Simulation summary

SnGe3Se2S2 [Pm]
functional: rev-vdW-DF2
ΔE_mix vs. Pm SnGe3Se4 and Pm SnGe3S4: -1.286 meV/atom